Calculated properties

LaAu2In2 (I4/mmm), (001) facet, terminated by 2 In, with Au beneath by r2SCAN => work function Φ 4.31 eV
LaFe4P12 (Im-3), (211) facet, P-terminated, with LaFe (out of LaFe2) and P beneath by r2SCAN => work function Φ 4.16 eV
NiCo5S8 (F-43m), (100) facet, terminated by a half layer of Ni, with 2 S beneath by r2SCAN => work function Φ 5.47 eV
Zr4NbC4 (I4/m), (110) facet, ZrC-terminated, with C beneath by r2SCAN => work function Φ 3.33 eV
B2 YRh (Pm-3m), (111) facet, Y-terminated, with Rh beneath by r2SCAN => work function Φ 2.59 eV
YTiRuSi2 (I-4m2), (001) facet, terminated by a half layer of Y, with Si beneath by r2SCAN => work function Φ 2.94 eV
BaAg2GaSn (Imm2), (001) surface, ending in half a plane of Ag over Ba by r2SCAN => work function Φ 3.20 eV
NbRh2Cu (P4/mmm), (100) facet, NbRh-terminated, with RhCu beneath by r2SCAN => work function Φ 4.67 eV
YPtAs (P63/mmc), (10-10) surface, ending in 0.5 Y (out of 2 Y) over Pt (out of PtAs), As (out of PtAs), 1.5 Y (out of 2 Y) and PtAs by r2SCAN => work function Φ 2.87 eV
BaIrSi (P4/nmm), (001) facet, Ba-terminated, with Si beneath by r2SCAN+rVV10 => work function Φ 2.68 eV
Dy5Tl3 (P63/mcm), (0001) surface, ending in half a plane of Dy over Dy3Tl3 by r2SCAN => work function Φ 3.07 eV
SrPdIn4 (Cmcm), (010) facet, terminated by a half layer of In, with In beneath by r2SCAN => work function Φ 4.03 eV
Ni3Sn4 (R-3m), (01-12) facet, Sn-terminated, with Sn beneath by r2SCAN => work function Φ 4.28 eV
Ca4IrGa3 (Pmm2), (010) facet, Ca2Ga2-terminated, with Ca2IrGa beneath by r2SCAN => work function Φ 3.15 eV
TbPdIn (P-62m), (11-20) facet, Tb-terminated, with 3 Pd beneath by r2SCAN => work function Φ 3.71 eV
ThPt2Ge2 (P4/nmm), (001) facet, Pt-terminated, with 2 Ge beneath by r2SCAN => work function Φ 4.89 eV
AgCoTe4 (C2/m), (100) facet, Te-terminated, with Te and AgCo beneath by r2SCAN+rVV10 => work function Φ 5.09 eV
NiAs-type nickel bismuthide (P63/mmc), (10-10) facet, Bi-terminated, with 2 Ni beneath by r2SCAN => work function Φ 4.23 eV
stannite Cu2CdSnSe4 (I-42m), (110) surface, ending in Cu2Se2 over CdSnSe2 by r2SCAN => work function Φ 5.52 eV
Pt4AlSi3 (Pm), (100) facet, terminated by a half layer of Si, with 2 Pt beneath by r2SCAN => work function Φ 5.13 eV
Y5Rh2In4 (Pbam), (100) surface, ending in Y over In by r2SCAN => work function Φ 3.33 eV
Ti3Se4 (P63/m), (10-10) facet, Ti-terminated, with Se beneath by r2SCAN => work function Φ 3.66 eV
Ba6PdAg (P-31c), (0001) surface, ending in half a plane of Ag over 3 Ba by r2SCAN => work function Φ 2.67 eV
anti-Th3P4-type La4Bi3, (211) facet, La-terminated, with Bi beneath by r2SCAN+rVV10 => work function Φ 2.27 eV